* amorphous Y2Si2O7, one H2O molecule, at one cell's lowest site, centred 2.19 Å from the nearest atom of the undisturbed glass, closest contact H to O 1.23 Å: rev-vdW-DF2 on r2SCAN+rVV10 geometries (remark: not checked against measurements; a learned potential made the glass; for the intact gas, which may also react with the glass) solution energy (from the free gas, negative if bound) -1.18 eV
* MgO (Fm-3m), Sc_Mg-Ti_Mg complex, in its lowest form at each charge: DD-r2SCAN (remark: the pair may not be bound; not checked against measurements) transition level above valence band (+2/+1) 5.37 eV, pressure coefficient of the transition level's height above the valence band (+2/+1) -1 meV/GPa, pressure coefficient of the transition level's depth below the conduction band (+2/+1) 66 meV/GPa
* SiO2(10-10) surface (P3121), α-quartz structure, 17.0 Å slab, a corrugated cut whose sides interlock by 1.15 Å, with O outermost on both sides, reconstructed in a cell of 7.31 × 7.31 Å at 96°, on one of the slab's two faces, for the O atom 1.04 Å below the outermost atom: DFT (r2SCAN) (remark: the slab may have begun to change phase, so it may depend on the thickness; may depend on the slab's thickness) Bader charge -1.62 e, shortest O-Si distance 1.634 Å
* *Pt(C2H5)F5 → *Pt(C2H4)F5 + *H over Pt(111): harmonic transition-state theory on RPBE//rev-vdW-DF2 (remark: further bonds break past the saddle) log10 of the forward rate constant in s⁻¹ (200 °C) -1.0, log10 of the forward rate constant in s⁻¹ (300 °C) 1.3, log10 of the forward rate constant in s⁻¹ (400 °C) 3.0, log10 of the backward rate constant in s⁻¹ (300 °C, per site at unit coverages) 3.8
* HfO2 on Al2O3 (both amorphous), Hf atom (bonded to 7 O at 2.02 to 2.36 Å; 1.7 Å from the defect's centre; 0.6 Å into the amorphous HfO2 from the interface) at an O vacancy (charge +2; 0.5 Å into the amorphous HfO2 from the interface) in a stack: HSE06 ΔSCF (remark: atoms' shifts narrowly missed their lab check; one small model of the interface; includes a wider rearrangement of the stack; atoms move off their sites; the frozen core made Hf's shifts 21% too large in test molecules) core-level Hf 4f binding-energy shift (relative to the same atom without the defect) 0.14 eV
* beta-Ga2O3 (C2/m), Pb on Ga's site, charge 0, spin 1/2, on the Ga site with 6 O at a mean 2.00 Å, about Cs symmetry, nucleus: Ga with 6 O at 1.92 to 2.10 Å, 5.49 Å from the atom with the most spin, mean of 2 alike: r2SCAN on HSE06 geometries (remark: this charge is never the stable one) quadrupole coupling eQVzz/h of ⁶⁹Ga 12.5 MHz, net spin on the atom (in its Voronoi cell) 0.001 electrons
* α-Al2O3 (R-3c), Ge_Al-O_i complex, charge 0, spin 1/2, about C1 symmetry, nucleus: Al with 7 O at 1.85 to 2.15 Å, 1.87 Å from the atom with the most spin: hybrid DFT (HSE06) (remark: this charge is never the stable one) quadrupole coupling eQVzz/h of ²⁷Al 2.36 MHz, field-gradient asymmetry η 0.14, net spin on the atom (in its Voronoi cell) -0.008 electrons, net s spin on the atom (in its PAW sphere) -0.003 electrons, net p spin on the atom (in its PAW sphere) -0.004 electrons, net d spin on the atom (in its PAW sphere) -0.001 electrons
* aqueous-phase acid hydrolysis by H3O⁺ of the Si–O linkage in hafnium silicate modeled as the cluster SiF3-OHf(OH)3, 3 further explicit waters, etchant at 1 mol/L, associative path: r2SCAN-D4/SMD//B3LYP-D4 (remark: this method missed its lab check; the metal has fewer neighbors than in many solids, so may react far more easily than its film; the metal may hold too few waters; forms with a further bridge, which can be much lower, were left out) Gibbs energy barrier at 25 °C (largest rise from the reactants or any minimum reached first) 38.6 kJ/mol, log10 of the Eyring rate per bond in s⁻¹ (25 °C, 1 mol/L of etchant) 6.0